tetragonal ordered Sr0.5Ca0.5S (space group P4/mmm, No. 123)
functional: r2SCAN+rVV10
V/N: 25.2 Å3/atom

NaHF(BF4) (space group Cc)
functional: HSE06
calculated Eg^dir: 10.22 eV

cubic Tl2PdF6 (space group Fm-3m, No. 225)
functional: r2SCAN
total magnetic moment per atom: 0.00 μB/atom

monoclinic NiCoCl4 (space group P2/m, No. 10)
functional: r2SCAN+U
enthalpy of formation: -1.00 eV atom⁻¹

triclinic K3SiCl6 (space group P-1, No. 2)
functional: r2SCAN+rVV10
V/N: 31.4 Å3/atom

IrF6 (space group R-3)
functional: r2SCAN
enthalpy of formation: -1.64 eV atom⁻¹
lab value: IrF6 (phase not stated): formation enthalpy = -579.65 kJ/mol (298 K)

tetragonal MgZrN2 (space group I4_1/amd, No. 141)
functional: r2SCAN
enthalpy of formation: -1.62 eV atom⁻¹

tetragonal PTeO4F (space group P4/n, No. 85)
functional: r2SCAN+D4
enthalpy of formation: -1.96 eV atom⁻¹

rhombohedral BaLaFe7 (space group R-3m, No. 166)
functional: PBE
V/N: 16.7 Å3/atom

tetragonal Na3PO4 (space group I-42m, No. 121)
functional: the RPA on the volume (on PBEsol's orbitals)
RPA equilibrium volume: 13.60 Å3/atom

BaSrBe4P4 (space group P4/mmm)
functional: r2SCAN
ρ_calc: 3.66 g/cm3
ΔE vs. competing phases: 2 meV/atom
E_coh per atom: 4.10 eV atom⁻¹

trigonal NaSrFeF6 (space group P-31c, No. 163)
functional: r2SCAN+U
ρ_calc: 3.48 g/cm3
ΔE vs. competing phases: 9 meV/atom